Calculated properties

[transition-state theory with Eckart tunneling on ωB97M-V//ωB97X-D3(BJ)] the gas-phase reaction MoF6 + SiH3NHSiH3 → Mo(N(SiH3)2)F5 + HF, second reactant: a molecular model of an imide bridge; surface modeled: silicon nitride (remark: not checked against measurements): log10 of the bimolecular rate constant in cm³/(molecule·s) at 100 °C (high-pressure limit) = -27.7, log10 of the bimolecular rate constant in cm³/(molecule·s) at 200 °C (high-pressure limit) = -25.2, log10 of the bimolecular rate constant in cm³/(molecule·s) at 300 °C (high-pressure limit) = -23.4, log10 of the bimolecular rate constant in cm³/(molecule·s) at 400 °C (high-pressure limit) = -22.2
[transition-state theory with Eckart tunneling on CCSD(T)//ωB97X-D3(BJ)] the gas-phase protolysis MoOCl4 + CH3OH → MoO(CH3O)Cl3 + HCl (remark: the same calculation in ωB97M-V missed its lab check on rates; its basis overbinds saddles with such heavy atoms, so the barrier is probably too low): log10 of the bimolecular rate constant in cm³/(molecule·s) at 100 °C (high-pressure limit) = -14.9, log10 of the bimolecular rate constant in cm³/(molecule·s) at 200 °C (high-pressure limit) = -14.8, log10 of the bimolecular rate constant in cm³/(molecule·s) at 300 °C (high-pressure limit) = -14.6, log10 of the bimolecular rate constant in cm³/(molecule·s) at 400 °C (high-pressure limit) = -14.5
[transition-state theory with Eckart tunneling on PBE0-D3(BJ)//ωB97X-D3(BJ)] B(CH3)3 + HCl → BCl(CH3)2 + CH4 (gas-phase protonolysis) (remark: the same calculation in ωB97M-V missed its lab check on rates): log10 of the bimolecular rate constant in cm³/(molecule·s) at 100 °C (high-pressure limit) = -22.3, log10 of the bimolecular rate constant in cm³/(molecule·s) at 200 °C (high-pressure limit) = -20.4, log10 of the bimolecular rate constant in cm³/(molecule·s) at 300 °C (high-pressure limit) = -19.1, log10 of the bimolecular rate constant in cm³/(molecule·s) at 400 °C (high-pressure limit) = -18.1
[transition-state theory with Eckart tunneling on r2SCAN-D4//ωB97X-D3(BJ)] ligand redistribution SiHCl3(g) + AlH3(g) → SiH2Cl2(g) + AlH2Cl(g) (remark: not checked against measurements; overstated, as the saddle lies below the reactants): log10 of the bimolecular rate constant in cm³/(molecule·s) at 100 °C (high-pressure limit) = -13.4, log10 of the bimolecular rate constant in cm³/(molecule·s) at 200 °C (high-pressure limit) = -13.4, log10 of the bimolecular rate constant in cm³/(molecule·s) at 300 °C (high-pressure limit) = -13.4, log10 of the bimolecular rate constant in cm³/(molecule·s) at 400 °C (high-pressure limit) = -13.4